DFT results

| Compound | Symmetry | Functional | Result |
|---|---|---|---|
| spinel iron(II) orthogermanate | - | spin-polarised G0W0@HSE06 (with r2SCAN+U's spin-orbit coupling added) | exchange splitting of the conduction band minimum from G0W0 on top of HSE06 including spin-orbit coupling 0.00 eV; E$_g$ (HSE06+G0W0+SOC) 2.55 eV; E(lowest empty d) − E$_{CBM}$ (G₀W₀/HSE06 + SOC) 1.33 eV |
| AlGeTe | R$\bar{3}$m | r2SCAN+rVV10 | rigidity modulus 21 GPa; Young's modulus 52 GPa |